AlZn3Y4 in Pmmm, orthorhombic by r2SCAN → V/N 23 Å³ per atom
Pu2RbBr7 in Cmmm, orthorhombic by HSE06 → theoretical minimum direct band gap 3.01 eV
Zn11Gd3 in Immm, orthorhombic by r2SCAN → single-crystal elastic constant C44 51.7 GPa, single-crystal elastic constant C55 36.1 GPa, single-crystal elastic constant C66 56.9 GPa
IrFeCa2O6 in C2/m, monoclinic, Ir-193 Mossbauer data by r2SCAN → Ir isomer shift relative to Ir metal -0.11 mm/s
Na2H2Se in C2/c, monoclinic by r2SCAN → effective mass of holes at 4° to the ab-plane normal 1.6 m_e, b-axis hole mass m_h,b 2.6 m_e, hole mass 4° off the a-axis 3.7 m_e
CsTaP2O8 in C2/m, monoclinic by r2SCAN → electron occupation of the 5p subshell per cesium atom 6.0, band center ε_5p − E_VBM of occupied Cs states -5.17 eV, electron occupation of the 5d subshell per tantalum atom 2.3, band center ε_5d − E_VBM of occupied Ta states -4.83 eV, electron occupation of the 3p subshell per phosphorus atom 1.1, band center ε_3p − E_VBM of occupied P states -4.98 eV
Ni5O12As2 in C2, monoclinic by r²SCAN+U → conduction-band effective mass 17° off the bc-plane normal 2.0 m_e, electron effective mass m_e* along the b direction 5.5 m_e, electron effective mass at 17° from the c axis 6.7 m_e
Mg5Pt in P-62m by r2SCAN → real part ε_1 of the complex permittivity for 633 nm light -10, imaginary part of the dielectric constant at a wavelength of 633 nm 28
AuBiOS in P2_1, monoclinic by r2SCAN → electron occupation of the 2p subshell per oxygen atom 5.0, band center ε_2p − E_VBM of occupied O states -3.88 eV, electron occupation of the 3p subshell per sulfur atom 4.7, band center ε_3p − E_VBM of occupied S states -2.83 eV
Cu2Pd4Zr3 in C2/m, monoclinic by r2SCAN → K_0 153 GPa
Sc5Cu2Al4 in Pbam by r2SCAN → ΔH_f -0.5 eV atom⁻¹
Zn2Pd9Cr in P4/mmm, tetragonal by r2SCAN → net magnetization 0.0 μB/atom
MnPtSb6 in C2/m by r²SCAN+rVV10 → net magnetization 0.0 μB/atom
Li3Mg5GeBi3 in R3m by r²SCAN+rVV10 → theoretical electronic band gap 0.9 eV
InZnY2 in P4/mmm, tetragonal by r2SCAN → mean Bader charge on yttrium atoms 1.44 e, mean Bader charge on zinc atoms -1.45 e, mean Bader charge on indium atoms -1.43 e
Ba3Te4O11 in P-1, triclinic by r2SCAN → ratio of bulk modulus to shear modulus 1.88, P-wave velocity V_P 3.24 km/s, sound velocity v_T (shear mode) 1.81 km/s, v_m 2.01 km/s, Debye temperature 226 K, theoretical minimum κ_L 0.54 W m-1 K-1